First-principles data

Q: What does B3LYP-D4/C-PCM with no outer waters give for [Cu(C2H4NO2)3]⁻(aq) (distorted square pyramidal, doublet, ligand bound by 3 amine N and 2 carboxyl O; ligand, in any protonation state: glycinate)?
A: The shortest bond length from Cu to the ligand's amine N is 2.020 Å, the longest copper–amine N bond length is 2.056 Å, the bond distance from copper to the nearest carboxyl oxygen of the ligand is 2.035 Å and the Cu–O(ligand carboxyl) bond length (max.) is 2.249 Å.